First-principles data

r2SCAN+rVV10 with HSE06 band edges run on ordered Mg₀.₇₅Cd₀.₂₅Te in P4̄3m, Pt_{Mg}, alloy with an ordered atomic arrangement (remark: spin-orbit coupling matters here, and is left out; less sure for a partly filled d or f shell; a charge may not be stable; the host's gap may be too narrow) finished: (2+/+) level relative to the valence band maximum = 0.10 eV, (2+/+) level's depth below the conduction band minimum = 2.65 eV, (-/2-) level relative to the valence band maximum = 2.50 eV, (-/2-) level's depth below the conduction band minimum = 0.25 eV